Calculated properties

crystal; system; theory; remark; result
reaction Zr(N(CH3)2)2* + H* → Zr(N(CH3)2)* + HN(CH3)2* on Al-terminated D023-ZrAl3(110); -; optB88-vdW//rev-vdW-DF2; this method puts whole depositions too far uphill; reaction energy at infinite separation of the adsorbed species 0.70 eV
bare GaN(000-1)-2×2 surface with Ga adatoms; "reaction Zn(C2H5)2(g) → ZnC2H5* + C2H5* (dissociative adsorption; ZnC2H5 goes to the N rest atom and C2H5 to the Ga adatom) at an adatom and the nearest rest atom (bare Ga and bare N), surface supercell of 1.05 nm²"; HSE06-D3(BJ)//r²SCAN+rVV10; not checked against measurements; reaction energy relative to the separated reactants -4.01 eV
HfSiO₄ in non-crystalline form; reaction Hf-O + H2S → Hf-SH + H-O of one molecule with one Hf-O bond, a single typical 2.02 Å bond between the attacked Hf (bound to 6 O) and the leaving O (bound to 3 Hf, angles to the bond 113° and 147°); r²SCAN+rVV10; "this method missed its lab check on reaction energies; a learned potential made the glass; other bonds change too; the search is unsure in glasses with a metal; the attacked bond doesn't fully break; includes a lasting rearrangement of the glass"; reaction energy relative to the gas-phase molecule and the pristine glass (negative = exothermic) 0.64 eV
the reaction OH* → H* + O* on Al/Cu-terminated θ-CuAl2(101); -; r²SCAN+rVV10//rev-vdW-DF2; not checked against measurements; reaction energy at infinite separation of the adsorbed species -0.76 eV